At the DD-RSH-CAM with spin-orbit coupling level, CuZn4PS3 [P3m1] shows a computed excess of the least direct gap over the band gap by DD-RSH-CAM of 0.00 eV.

According to GGA-PBEsol, LaGe3 [R-3m, no. 166] has a lowest optical vibration at Γ of 42 cm⁻¹, a highest vibration at Γ, without the longitudinal shift of 210 cm⁻¹ and a frequency of La in step with its own copies of 111 cm⁻¹.